When the Sc_{Ga}-Mn_{Ga} associate in GaN (charge 0, spin 2, about Cs symmetry, nucleus: Mn with 4 N at 1.92 to 2.04 Å, part of the defect and with the most spin) is calculated with DD-PBE0 on HSE06 geometries (remark: not checked against measurements), the CQ(⁵⁵Mn) is 56.0 MHz.